First-principles data

| Formula | Space group | System | Theory | Electron affinity [eV] |
|---|---|---|---|---|
| BeTe | F-43m | (110) surface, 9.9 Å film | DFT (PBEsol) | 3.85 |